DFT results

compound; space group; case; method; remark; ω_max(Γ) [1/cm]
BaCl₃S₃Sr₂Tl₃; Cm; -2% (001) biaxial strain; DFT-PBEsol; without LO-TO splitting; 228